{"compound": "ordered MoS1.25Se0.75", "space_group": "Pm", "system": "under biaxial strain of -1.6% in the (001) plane", "method": "GFN1-xTB (tight binding)", "remark": "doubtful: it relaxed to a cell whose proportions differ from the given one's by over 8%", "strain energy [meV atom⁻¹]": 5.307, "mean in-plane stress (negative in compression) [GPa]": -2.913}
{"compound": "InGaAl2Se6", "space_group": "Cm", "system": "+2.4% biaxial strain in the (001) plane, other dimensions held", "method": "r2SCAN", "strain energy [meV atom⁻¹]": 8.768, "mean in-plane stress (negative in compression) [GPa]": 2.047}